Simulation summary

Co$_{3}$Mn$_{7}$O$_{16}$ (Pm, #6)
functional: r2SCAN+U
calculated smallest direct band-gap energy E$_{g}$,dir: 1.45 eV

GaHTe$_{2}$ (Cc, #9)
functional: HSEsol
calculated smallest direct band-gap energy E$_{g}$,dir: 2.18 eV
density ρ: 5.11 g/cc
formation energy ΔE$_{cp}$ relative to the most competing phases: 93 meV/atom